{"formula": "V-Ni-Cu-Zn compound VNi₁₂CuZn₂", "sg": "P4/mmm, #123", "case": "(114) face", "xc": "r²SCAN", "remark": "on (114), next to Ni and V", "r2SCAN N₂* dissociation barrier [eV]": 0.84, "r2SCAN E_act for surface dissociation of N₂ (gas-phase initial state) [eV]": 0.21, "N₂ dissociated-state energy with the fragments next to each other (r2SCAN meta-GGA) [eV]": -0.57, "r2SCAN transition-state energy for N₂ dissociation [eV]": 0.21}
{"formula": "tantalum cobalt germanide (TaCoGe)", "sg": "F4̄3m, #216", "xc": "r²SCAN", "atomic volume [Å³ per atom]": 15.1}
{"formula": "(0001)-oriented Na₂GeTeO₆ surface", "sg": "R3, #146", "xc": "r²SCAN", "surface formation energy [J/m²]": 0.39}
{"formula": "LaYB2O6", "sg": "P-1", "xc": "r²SCAN", "heat of formation [eV per atom]": -3.33}
{"formula": "Al₃SbP₂", "sg": "P4̄m2, #115", "xc": "HSE", "calculated band-gap energy [eV]": 1.28}
{"formula": "Hf-V-Re compound Hf₂V₃Re", "sg": "P6₃/mmc, #194", "xc": "r²SCAN", "formation energy with respect to competing phases [meV per atom]": -30, "DOS at E_F [per eV per atom]": 1.21}
{"formula": "Sc-Ag-Ga-Sn compound Sc₈Ag₄Ga₃Sn", "sg": "Pm3̄m, #221", "case": "(110) face", "xc": "GGA-PBEsol", "surface formation energy [J/m²]": 1.31}
{"formula": "Y2Zr11C12", "sg": "P-3", "xc": "r²SCAN", "calculated band-gap energy [eV]": 0.00}
{"formula": "Ni3Zn18Si19P40", "sg": "P1", "xc": "r²SCAN", "modulus of rigidity [GPa]": 53, "E [GPa]": 134}
{"formula": "GaSbTe", "sg": "Pnma, #62", "xc": "r²SCAN", "modulus of rigidity [GPa]": 13, "E [GPa]": 33}
{"formula": "Mn13V2O30", "sg": "R-3", "xc": "r2SCAN+U+rVV10", "atomic volume [Å³ per atom]": 11.9}
{"formula": "Hf9N10H2", "sg": "P-3m1", "xc": "r²SCAN", "heat of formation [eV per atom]": -1.70}